AgFeF$_{5}$ (space group No. 15)
functional: HSE06
computed band-gap energy: 3.0 eV

YGeF$_{7}$ (space group No. 14)
functional: r2SCAN
Ge–F nearest-neighbor distance: 1.79 Å
Y–F nearest-neighbor distance: 2.16 Å

terbium silver silicide (TbAg2Si2) (space group I4/mmm)
functional: r2SCAN
average Bader volume per Tb atom: 17.6 Å^3
average Bader volume per Ag atom: 18.7 Å^3
average Bader volume per Si atom: 18.4 Å^3

Ca$_{2}$Co$_{3}$Rh$_{2}$B$_{4}$ (space group No. 69)
functional: r2SCAN
⟨q$_{Bader}$⟩(Ca): 1.38 e
⟨q$_{Bader}$⟩(Co): -0.14 e
⟨q$_{Bader}$⟩(Rh): -0.43 e
⟨q$_{Bader}$⟩(B): -0.37 e

Sc$_{2}$AgAl$_{3}$ (space group No. 187)
functional: r2SCAN
bulk modulus: 90 GPa

Rb$_{6}$NbI$_{12}$ (space group No. 148)
functional: r2SCAN+rVV10
ΔH$_{f}$: -1.1 eV/atom

LaPtCuAl$_{5}$ (space group No. 44)
functional: r2SCAN
interband contribution to ε$_{2}$ at 0.5 eV: 47
interband contribution to ε$_{2}$ at 0.75 eV: 29
interband contribution to ε$_{2}$ at 1 eV: 27
interband contribution to ε$_{2}$ at 1.25 eV: 26
interband contribution to ε$_{2}$ at 1.5 eV: 27
interband contribution to ε$_{2}$ at 2 eV: 29

Sr$_{3}$La$_{3}$Sn$_{4}$ (space group No. 38)
functional: r2SCAN
elastic constant C$_{11}$: 75.0 GPa
elastic constant C$_{12}$: 25.0 GPa
elastic constant C$_{13}$: 20.4 GPa
elastic constant C$_{22}$: 88.2 GPa
elastic constant C$_{23}$: 20.9 GPa
elastic constant C$_{33}$: 84.7 GPa

EuYIn2 (space group P4/mmm)
functional: r2SCAN
magnetization M: 0.0 μ_B/atom

PtSiSb (space group No. 14)
functional: r2SCAN shifted to the HSE06 gap
refractive index n along [010] at λ = 589 nm: 4.46
real part of the refractive index at 589 nm with the electric field 20° off the a axis: 4.72
n(589 nm) at 45° from c: 5.11

RbCuSbCl6 (space group P1)
functional: r2SCAN+U+rVV10
volume per atom: 26 A^3/atom

Bi$_{2}$Te$_{2}$S (space group No. 160)
functional: r2SCAN+rVV10
splitting of the top two valence bands: 0.48 eV